Task: estimate the PBEsol ΔSCF on r2SCAN+rVV10 geometries result for a surface Ti atom (bonded to 5 N, and to Cl of the adsorbate; 0.1 Å above the adsorbate-free surface's top heavy atom) beside reacted HCl (split into Cl (on Ti) and H (on Ti)) on clean TiN(100) surface (areal coverage of 0.86 per square nanometer) (remark: its lab check passed, but had no case like this; its calibration, in a metal, may not carry over; other products may be lower).
Answer: binding energy of the Ti 2p3/2 photoemission line (zero at the Fermi level, calibrated using one measured line) 455.24 eV

Task: estimate the RPBE ΔSCF on r2SCAN+rVV10 geometries result for a surface Ti atom (bonded to 8 Si, and to Co of the adsorbate; level with the adsorbate-free surface's top heavy atom) beside reacted CoCp(CO)2 (split into C5H5Co (on Si and Ti), CO (on Ti) and CO (on Si and Ti)) on pristine C54 TiSi2(001) (areal coverage of 0.64 per square nanometer) (remark: its lab check passed, but had no case like this; the thin slab distorts; the surface is metastable, as it has a lower form; its calibration, in a metal, may not carry over; other products may be lower).
Answer: binding energy of the Ti 2p3/2 photoemission line (zero at the Fermi level, calibrated using one measured line) 453.98 eV